Computed values

DFT-r2SCAN gives tetragonal WBi₂O₆ (P4₂/mnm, No. 136) an energy separation ΔE to the next valence band of 0.16 eV.
r²SCAN+rVV10 gives orthorhombic LiRb₂PSe₄ (Fddd, No. 70) an energy separation ΔE to the next valence band of 0.00 eV.